DFT results

1. hexagonal La3RhS7Zn [No. 173], (10-10) surface: r2SCAN surface energy 0.74 J/m2
2. rhombohedral CoF6Sn [No. 148], (01-12) surface: r2SCAN surface energy 0.44 J/m2
3. orthorhombic MoN2Y [No. 62], (012) surface: r2SCAN surface energy 1.83 J/m2
4. tetragonal HgMg2Se4Zn [No. 121], (102) surface: r2SCAN+rVV10 surface energy 0.53 J/m2